First-principles data

MACE-MPA-0 (machine-learned potential) gives InGaAlP3 (P3m1, trigonal) a shear modulus (Hill average) of 37.88 GPa, a Young's modulus (Hill average) of 98.16 GPa, an elastic constant C11 of 138.7 GPa, an elastic constant C12 of 57.85 GPa, an elastic constant C13 of 45.54 GPa and an elastic constant C33 of 145.5 GPa. DFT (LDA) predicts that WMoSe2Te2 (P-6m2) has a shear modulus (Hill average) of 42.67 GPa, a Young's modulus (Hill average) of 102.4 GPa, an elastic constant C11 of 178.4 GPa, an elastic constant C12 of 39.57 GPa and an elastic constant C13 of 16.58 GPa. SevenNet-0 (machine-learned potential) gives ordered LaSc2In0.5Ga0.5N4 (Cmmm, orthorhombic) a shear modulus (Hill average) of 70.89 GPa and a Young's modulus (Hill average) of 188.4 GPa. DFT (LDA) predicts that sodium tetrathioarsenate (Na3AsS4) (I-43m, cubic) (lattice fixed to that of Na3PS4) has a shear modulus (Hill average) of 15.56 GPa, a Young's modulus (Hill average) of 40.79 GPa, an elastic constant C11 of 63.52 GPa, an elastic constant C12 of 22.15 GPa and an elastic constant C44 of 12.84 GPa. MACE-MPA-0 (machine-learned potential) gives Ba4PbHf5O15 (P4/mmm, tetragonal) a shear modulus (Hill average) of 93.95 GPa, a Young's modulus (Hill average) of 236.5 GPa, an elastic constant C11 of 304.7 GPa, an elastic constant C12 of 93.72 GPa, an elastic constant C13 of 91.69 GPa and an elastic constant C33 of 304.6 GPa. DFT (LDA) predicts that YCd4SbO4 (P4/mmm, tetragonal) has a shear modulus (Hill average) of 30.98 GPa, a Young's modulus (Hill average) of 83.77 GPa, an elastic constant C11 of 148.6 GPa, an elastic constant C12 of 97.60 GPa, an elastic constant C13 of 61.58 GPa and an elastic constant C33 of 125.7 GPa. MACE-MPA-0 (machine-learned potential) predicts that HfZr3N4 (Pm-3m) has a shear modulus (Hill average) of 125.0 GPa, a Young's modulus (Hill average) of 322.9 GPa, an elastic constant C11 of 493.6 GPa, an elastic constant C12 of 140.7 GPa and an elastic constant C44 of 98.95 GPa. SevenNet-0 (machine-learned potential) gives TiMoRu2Si2 (Pmc21, orthorhombic) a shear modulus (Hill average) of 31.31 GPa, a Young's modulus (Hill average) of 89.22 GPa, a Poisson's ratio (Hill average) of 0.425, a longitudinal speed of sound in a polycrystal of 5.551 km/s, a transverse speed of sound in a polycrystal of 2.009 km/s and an elastic Debye temperature of 279.6 K.